Computed values

Q: What does rev-vdW-DF2 give for Sc in place of one Co atom 4.3 Å below the Co/Si-terminated CoSi(100) surface?
A: The height h of Sc above the top atoms of the bare surface is -4.28 Å, the off-site relaxation distance of scandium is 0.08 Å, the closest scandium–silicon contact distance is 2.52 Å, the closest scandium–cobalt contact distance is 2.57 Å, the QTAIM charge of Sc is 1.26 e and the maximum displacement of the host atoms is 0.31 Å.